First-principles data

amorphous InGaZnO₄, Zn atom (bonded to 4 O; 3.51 Å from the defect) at interstitial H (charge +1; as a hydroxyl; nearest metals Zn at 2.4 Å, In at 2.7 Å, In at 2.9 Å, Zn at 2.9 Å and In at 2.9 Å); DFT-r2SCAN (remark: not checked against measurements; a learned potential made the glass; includes a lasting rearrangement of the glass; without the cell's charged background, about 0.2 eV higher per unit of positive charge; with the core hole its sign may differ); initial-state Zn 1s binding-energy shift (relative to its element's mean in the defect-free film): 0.03 eV; initial-state Zn 1s binding-energy shift (relative to the same atom without the defect): 0.09 eV